Computed values

amorphous Si3N4, surface groups: 4.3 NH2/nm² + 4.3 NH/nm², HfCl4 adsorbed on a full inhibitor layer of pivalic acid (bound by tBuCOOH + NH2* → C5H9O2* + NH3; 3.4 per nm²), less one molecule per cell,, 1.16 nm² cell, gas at 10 Pa | transition-state theory on r2SCAN+rVV10 (remark: not checked against measurements; one patch of a glass that a learned potential made; the slab has a lower form; with estimated vibrations) | log10 of the equilibrium fractional coverage by the intact molecule, ignoring reactions (250 °C) -1.3
methylated amorphous SiO2 with 2.8 Si-CH3/nm² and 1.4 OH/nm² (model of SiOCH), isopropoxodimethylaluminium adsorbed, 1.45 nm² cell, gas at 10 Pa | transition-state theory on HSE06-D3(BJ)//r2SCAN+rVV10 (remark: not checked against measurements; one patch of a glass that a learned potential made; the slab may have a lower form) | log10 of the equilibrium fractional coverage by the intact molecule, ignoring reactions (250 °C) -4.6
bare Ru(0001) slab, RuO4 adsorbed on a full inhibitor layer of trimethoxy(propyl)silane (bound by Si(nPr)(OMe)3 → SiC6H15O3* + ½ H2; 1.9 per nm²), 1.57 nm² cell, gas at 10 Pa | transition-state theory on rev-vdW-DF2//r2SCAN+rVV10 (remark: not checked against measurements; its electronic state is in doubt; with estimated vibrations) | log10 of the equilibrium fractional coverage by the intact molecule, ignoring reactions (250 °C) 0.0
bare Cu(111) slab, tricarbonyl(trimethylenemethane)ruthenium adsorbed on a full inhibitor layer of pivalic acid (bound by tBuCOOH → C5H9O2* + ½ H2; 3.4 per nm²), 1.48 nm² cell, gas at 10 Pa | transition-state theory on rev-vdW-DF2//r2SCAN+rVV10 (remark: not checked against measurements; with estimated vibrations) | log10 of the equilibrium fractional coverage by the intact molecule, ignoring reactions (250 °C) -10.6
bare C54-TiSi2(001), HfCl4 adsorbed on a full inhibitor layer of butanal (bound by butanal → C4H7O* + H*; 3.8 per nm²), less one molecule per cell,, 1.57 nm² cell, gas at 10 Pa | transition-state theory on rev-vdW-DF2//r2SCAN+rVV10 (remark: not checked against measurements; the inhibitors move aside, over an unknown barrier; the slab has a lower form; with estimated vibrations) | log10 of the equilibrium fractional coverage by the intact molecule, ignoring reactions (250 °C) 0.0
OH-terminated amorphous Al2O3 (7.2 OH nm⁻²), tricarbonyl(cycloheptatriene)molybdenum adsorbed on a full inhibitor layer of acetylacetone (enol) (bound by Hacac + OH* → C5H7O2* + H2O; 3.6 per nm²), 1.11 nm² cell, gas at 10 Pa | transition-state theory on HSE06-D3(BJ)//r2SCAN+rVV10 (remark: not checked against measurements; one patch of a glass that a learned potential made; the slab has a lower form; with estimated vibrations) | log10 of the equilibrium fractional coverage by the intact molecule, ignoring reactions (250 °C) -8.0
H-passivated Si(100)-2×1 with each dimer atom bonded to one H, TiI4 adsorbed, 1.18 nm² cell, gas at 10 Pa | transition-state theory on r2SCAN+rVV10 (remark: not checked against measurements) | log10 of the equilibrium fractional coverage by the intact molecule, ignoring reactions (250 °C) -10.0
fluorine-terminated TiN(111) with fluorine on every site that the next nitrogen layer would occupy, butanethiol adsorbed, 0.93 nm² cell, gas at 10 Pa | transition-state theory on r2SCAN+rVV10 (remark: not checked against measurements) | log10 of the equilibrium fractional coverage by the intact molecule, ignoring reactions (250 °C) -9.0
bare Mo(110) slab, bis(cyclopentadienyl)dihydridomolybdenum adsorbed on a full inhibitor layer of butanethiol (bound by BuSH → C4H9S* + ½ H2; 5.9 per nm²), 1.54 nm² cell, gas at 10 Pa | transition-state theory on rev-vdW-DF2//r2SCAN+rVV10 (remark: not checked against measurements; with estimated vibrations) | log10 of the equilibrium fractional coverage by the intact molecule, ignoring reactions (250 °C) -10.6
amorphous Ta2O5 with 4.7 OH per nm², tetrakis(dimethylamido)hafnium adsorbed on a full inhibitor layer of butylphosphonic acid (bound by BuPO3H2 + OH* → PC4H10O3* + H2O; 4.7 per nm²), 1.27 nm² cell, gas at 10 Pa | transition-state theory on optB88-vdW//r2SCAN+rVV10 (remark: not checked against measurements; one patch of a glass that a learned potential made; the slab has a lower form; with estimated vibrations) | log10 of the equilibrium fractional coverage by the intact molecule, ignoring reactions (250 °C) -6.6
bare W(110) slab, bis(cyclopentadienyl)dimethylhafnium adsorbed, 1.13 nm² cell, gas at 10 Pa | transition-state theory on r2SCAN+rVV10 (remark: the adsorbed molecule has a nearly broken bond) | log10 of the equilibrium fractional coverage by the intact molecule, ignoring reactions (250 °C) 0.0
OH-terminated amorphous HfO2 (6.7 OH nm⁻²), tetrakis(dimethylamido)hafnium adsorbed on a full inhibitor layer of 1,2,4-triazole (bound by triazole + OH* → C2H2N3* + H2O; 4.2 per nm²), 1.19 nm² cell, gas at 10 Pa | transition-state theory on optB88-vdW//r2SCAN+rVV10 (remark: not checked against measurements; one patch of a glass that a learned potential made; with estimated vibrations) | log10 of the equilibrium fractional coverage by the intact molecule, ignoring reactions (250 °C) -3.9
AlN(0001) with 0.75 ML NH2 + 0.25 ML NH3 on the surface Al atoms, tricarbonyl(cycloheptatriene)molybdenum adsorbed, 1.00 nm² cell, gas at 10 Pa | transition-state theory on optB88-vdW//r2SCAN+rVV10 (remark: not checked against measurements; the polar slab has an unscreened field) | log10 of the equilibrium fractional coverage by the intact molecule, ignoring reactions (250 °C) -6.7
OH-terminated amorphous TiO2 (4.1 OH nm⁻²), 3-hexyne adsorbed, 1.46 nm² cell, gas at 10 Pa | transition-state theory on optB88-vdW//r2SCAN+rVV10 (remark: not checked against measurements; one patch of a glass that a learned potential made) | log10 of the equilibrium fractional coverage by the intact molecule, ignoring reactions (250 °C) -3.2
Cu2O(100) with bridging OH at an areal density of 5.6/nm², standing in for copper's native oxide, tricarbonyl(trimethylenemethane)ruthenium adsorbed on a full inhibitor layer of (dimethylamino)trimethylsilane (bound by SiMe3(NMe2) + H* → SiC3H9* + C2H7N; 2.8 per nm²), 1.43 nm² cell, gas at 10 Pa | transition-state theory on rev-vdW-DF2//r2SCAN+rVV10 (remark: not checked against measurements; with estimated vibrations) | log10 of the equilibrium fractional coverage by the intact molecule, ignoring reactions (250 °C) -11.8